Computed values

crystal, symmetry, case, functional, remark, result
YZrN2, "P4/mmm, #123", -, PBEsol, -, density of states within about 0.2 eV of the Fermi level 0.228 states/eV per atom; mean Fermi velocity 8.786 10⁵ m/s; shear modulus (Hill average) 157.5 GPa; Young's modulus (Hill average) 381.0 GPa; elastic constant C11 413.2 GPa; elastic constant C12 147.0 GPa
MgCdHgTe3, "Cm, #8", -, HSEsol, -, calculated smallest direct gap 1.360 eV
BaAu2GaGe, I-4m2, -, HSE06, -, bulk modulus 64 GPa
BaAs2P, C2/m, "(001) surface, 4.5 Å film", HSE06, -, calculated band gap 0.79 eV
Pb2CdSeTe2, "C2/m, #12", "(100) face, 13.0-Å-thick slab", LDA, doubtful: it includes the strain energy of another functional's geometry, surface energy 0.52 J/m²
Ca3YZr2N6, "C2/m, #12", "(010) face, 15.1-Å-thick slab", LDA, -, density of states within about 0.2 eV of the Fermi level 0.473 states/eV per atom
MoPd6In, "P4/mmm, #123", "Pb substitutional on In, 1/4 substitution", r2SCAN, -, lattice constant a 3.954 Å; lattice constant c 7.958 Å; mean distance from the doped site to its 12 nearest neighbours 2.869 Å; change in volume per atom 0.780 %
FeRh2S4, "I4_1/amd, #141", -, BLYP, -, density of states within about 0.4 eV of the Fermi level 0.624 states/eV per atom